Computed values

H-covered Si0.5Ge0.5(100) surface (2×1, 1 H on each dimer atom), etch step (*Ge)(*GeH)(*Si)SiH + Cl2(g) → (*Ge)(*GeH)SiHCl + *SiCl (Cl2 breaking the Si-Si back bond), reacting Si initially bonded to H (1.49 Å), Si (2.36 Å), Ge (2.40 Å) and Ge (2.45 Å), breaking the 2.36 Å bond, cell area 1.22 nm² by r²SCAN+rVV10 (remark: one random arrangement of the alloy) → r(Si–Cl) of the shorter new bond in the product 2.07 angstrom, newly formed Si-Cl bond distance in the relaxed product, longer of two 2.11 angstrom